[r²SCAN+rVV10] a free-standing (-111) film of 6 cation layers cut from monoclinic (P21/c) ZrO2, with 2 H2O taken up on each face, doped with 1 Al for Zr and 1 interstitial H per 44 Å² cell, dopants in the second cation layer (remark: not checked against measurements): mean effective co-ordination number of aluminum = 6.0, average nearest-neighbor bond length of Al = 1.950 Å, average Bader charge of Al = 2.53 e, distance between the closest pair of Al and H atoms = 2.13 Å, mean change in the vectors of bonds distant from the dopant sites = 0.01 Å